First-principles data

formula & case & method & remark & Mo 3d5/2 core-level binding energy relative to E$_F$ (calibrated against one experimental peak) [eV] & Mo 3d5/2 CLS relative to the substrate component [eV] \\
\hline
clean (110) surface of molybdenum & surface Mo atom (bonded to 10 Mo, and to 2 Cl and Mo of the adsorbate; 0.3 Å above the adsorbate-free surface's top heavy atom; one of 2 alike) beside reacted MoCl5 (split into ClMo (on Mo) and 4 × Cl (on Mo)), areal coverage of 0.89 per square nanometer & PBEsol ΔSCF on r2SCAN+rVV10 geometries & its lab check passed, but had no case like this; other products may be lower & 227.87 & -0.02 \\